{"compound": "Ba4Li6N8NbTa", "space_group": "#5", "method": "MS0", "remark": "doubtful: it includes the strain energy of another functional's geometry", "energy of mixing from Li3Ba2TaN4 and Li3Ba2NbN4 in the C2/c structure [meV/atom]": -0.085}